Computed values

| Formula | Symmetry | Method | Result |
|---|---|---|---|
| MgCoRhSi | F-43m | DFT-r2SCAN | interband ε2 (0.5 eV) 26; interband ε2 (0.75 eV) 18; interband ε2 (1 eV) 19; interband ε2 (1.25 eV) 19; interband ε2 (1.5 eV) 26; interband ε2 (2 eV) 17 |
| Y2CoIr | Fm-3m | DFT-r2SCAN | interband ε2 (3 eV) 12; interband ε2 (5 eV) 11 |
| CoNb$_{2}$Zn$_{3}$ | P6$_{3}$/mmc, no. 194 | DFT-r2SCAN | interband ε2 (3 eV) 15; interband ε2 (5 eV) 5.4 |
| NbPd$_{9}$Sc$_{2}$ | P4/mmm, no. 123 | DFT-r2SCAN | interband ε2 (0.5 eV) 8.5; interband ε2 (0.75 eV) 7.1; interband ε2 (1 eV) 14; interband ε2 (1.25 eV) 22; interband ε2 (1.5 eV) 38; interband ε2 (2 eV) 34 |
| InY$_{2}$Zn | P4/mmm, no. 123 | DFT-r2SCAN | interband ε2 (0.5 eV) 7.4; interband ε2 (0.75 eV) 4.4; interband ε2 (1 eV) 16; interband ε2 (1.25 eV) 31; interband ε2 (1.5 eV) 30; interband ε2 (2 eV) 23 |
| Pd$_{3}$Sc$_{3}$Zn$_{2}$ | P6$_{3}$/mcm, no. 193 | DFT-r2SCAN | interband ε2 (3 eV) 10; interband ε2 (5 eV) 7.9 |
| Al$_{9}$Ca$_{2}$Sr$_{3}$ | R$\bar{3}$m, no. 166 | DFT-r2SCAN | interband ε2 (3 eV) 13; interband ε2 (5 eV) 4.8 |
| Ho$_{6}$Mn$_{23}$ | Fm$\bar{3}$m, no. 225 | DFT-r2SCAN | interband ε2 (3 eV) 11; interband ε2 (5 eV) 6.8 |
| Dy7Ir2Te2 | Imm2 | DFT-r2SCAN | interband ε2 (3 eV) 10; interband ε2 (5 eV) 7.9 |
| Ge$_{2}$IrLa$_{6}$ | P$\bar{6}$2m, no. 189 | DFT-r2SCAN | interband ε2 (0.5 eV) 77; interband ε2 (0.75 eV) 62; interband ε2 (1 eV) 42; interband ε2 (1.25 eV) 27; interband ε2 (1.5 eV) 20; interband ε2 (2 eV) 16 |
| Cu$_{2}$Pd$_{8}$Ti | C2/m, no. 12 | DFT-r2SCAN | interband ε2 (3 eV) 14; interband ε2 (5 eV) 5.4 |
| Ag$_{4}$GeZn$_{8}$ | Pmm2, no. 25 | DFT-r2SCAN | interband ε2 (3 eV) 9.9; interband ε2 (5 eV) 3.1 |
| LaAuBi | C2/m | r²SCAN+rVV10 | interband ε2 (0.5 eV) 28; interband ε2 (0.75 eV) 25; interband ε2 (1 eV) 21; interband ε2 (1.25 eV) 21; interband ε2 (1.5 eV) 25; interband ε2 (2 eV) 25 |
| neptunium disilicide | I4$_{1}$/amd, no. 141 | DFT-r2SCAN | interband ε2 (0.5 eV) 94; interband ε2 (0.75 eV) 54; interband ε2 (1 eV) 38; interband ε2 (1.25 eV) 35; interband ε2 (1.5 eV) 31; interband ε2 (2 eV) 21 |
| CaNi$_{2}$P$_{2}$ | P4/nmm, no. 129 | DFT-r2SCAN | interband ε2 (3 eV) 7.4; interband ε2 (5 eV) 8.4 |
| ScZr2Ge2 | P4/mbm | DFT-r2SCAN | interband ε2 (0.5 eV) 43; interband ε2 (0.75 eV) 34; interband ε2 (1 eV) 33; interband ε2 (1.25 eV) 25; interband ε2 (1.5 eV) 17; interband ε2 (2 eV) 17 |